DFT results

Task: estimate the r2SCAN+rVV10 result for Zn2SiSe4(102) in I-4.
Answer: surface formation energy 0.69 J/m2

Task: estimate the DFT (r2SCAN) result for Ta3LiO8(010) in C2/c.
Answer: surface formation energy 1.21 J/m2

Q: What does DFT (r2SCAN) give for the (101) surface of ZrSn2O6 in P42/mnm?
A: The surface formation energy is 1.54 J/m2.

Task: estimate the r2SCAN+rVV10 result for BiBaK(110) in Pnma.
Answer: surface formation energy 0.45 J/m2